Calculated properties

amorphous SiO2 with 4.1 OH per nm², band of the umbrella of CH3 bonded to C (mixed with the wag of CH2 bonded to C and N; 2 modes per cell) at the reacting site after the step O-H* + SiMe3(NEt2) → O-SiMe2(NEt2)* + CH4, 1.5 nm² cell by r²SCAN+rVV10 (remark: such values missed their lab check in r2SCAN+rVV10; one small patch, and a learned potential made the glass; the product may have lower forms) -> intensity-weighted band centre (harmonic) 1390 1/cm
a-GaZnO (Ga:Zn = 1:1), O atom (bonded to 2 Ga and 1 Zn; 2.69 Å from the defect) at an O vacancy holding two H (charge 0; as two H on metals; the missing O was bonded to 2 Ga and 1 Zn; nearest metals Ga at 1.8 Å, Ga at 2.1 Å, Zn at 2.1 Å, Ga at 3.5 Å and Zn at 3.7 Å) by r²SCAN (remark: not checked against measurements; a learned potential made the glass; with the core hole its sign may differ) -> O 1s binding energy shift in the initial-state approximation, relative to the O mean in the pristine film 0.08 eV, defect-induced initial-state shift in the O 1s binding energy of the same atom -0.11 eV
wurtzite GaN, O–H defect pair (O_N–H_i), net spin 1 μB at charge +1 and 0 μB at charge 0, in a metastable form at charge +1 by r²SCAN (remark: one charge is never the lowest (negative U); the pair isn't bound at some charges) -> mass-weighted structural difference ΔQ = (Σ mi ΔR_i²)^½ between charge states +1 and 0 2.11 amu^½ Å, maximum displacement of any atom between the q = +1 and q = 0 geometries 0.31 Å
hafnon (HfSiO4), Ti–vacancy defect pair (Ti_Hf–V_Hf), charge -2, atom: O with 1 O at 1.49 Å, 1 Si at 1.71 Å and 1 Hf at 2.32 Å, 2.3 Å from the defect by PBEsol ΔSCF on r²SCAN geometries (remark: such values missed their lab check; less sure, as charge may have moved towards the hole) -> O 1s binding energy shift with respect to the pristine bulk 1.73 eV
orthorhombic (Pca2_1) ZrO2(001) ferroelectric capacitor with Au(111) electrodes at zero bias, 8 cation planes thick, fcc Au strained to fit the film, abrupt single-domain model, polarization counted from cubic fluorite by PBEsol on r²SCAN+rVV10 geometries (remark: the same calculation in r2SCAN+rVV10 missed its lab check; an electrode reconstructed; includes any change in the interface's bonding) -> change in electron barrier height on polarisation reversal (pointing away from the electrode minus towards it) -0.17 eV
TS of the addition channel leading to Ru(OH)F4I in the gas-phase reaction of RuOF4 with HI, singlet path by ωB97X-D3(BJ) (remark: spin-contaminated) -> H···I separation in the bond undergoing cleavage 1.86 Å, H-I Mayer bond order (breaking bond) 0.55, incipient Ru–I bond distance 2.77 Å, Mayer bond order (MBO) of the Ru–I bond being formed 0.86, incipient H–O bond distance 1.24 Å, Mayer bond order (MBO) of the H–O bond being formed 0.38
the aqueous cleavage of the Ge-Ge bond of GeH2(GeH3)-GeH3 (a cluster model of germanium) by HF2⁻, 6 further explicit waters, etchant at 1 mol/L, direct path with no adduct by ωB97M-V/C-PCM//B3LYP-D4 (remark: this method missed its lab check; rough, as its top isn't a saddle; ωB97M-V's barriers for Ge and SiGe are far above those from measured etch rates) -> Gibbs energy of activation at 25 °C taken as the largest increase from the reactants or any preceding minimum 168.2 kJ/mol, log₁₀(k_TST/s⁻¹) per bond (25 °C, [etchant] = 1 M) -16.7
Mo2C (Pbcn, No. 60), cleavage along the (100) plane, ζ-Fe2N-type structure, axes a < c < b by r²SCAN (remark: this method missed its lab check; leaves out plastic flow and lattice trapping) -> minimum Griffith mode-I fracture toughness over crack-front directions 1.63 MPa m^0.5, maximum Griffith mode-I fracture toughness over crack-front directions 1.65 MPa m^0.5